compound  case  method  remark  Ta 4f7/2 binding energy (referenced to the Fermi level, calibrated to one measured line) [eV]  EB(Ta 4f7/2) − EB(substrate Ta 4f7/2) [eV]
bare Ta(110)  surface Ta atom (bonded to 2 H and 10 Ta, and to Si of the adsorbate; 0.1 Å above the adsorbate-free surface's top heavy atom; one of 2 alike) beside reacted trisilylamine (split into H3NSi3 (on Ta) and 6 × H (on Ta)), coverage 0.81 per nm²  PBEsol ΔSCF on r2SCAN+rVV10 geometries  its lab check passed, but had no case like this; other products may be lower  21.90  0.33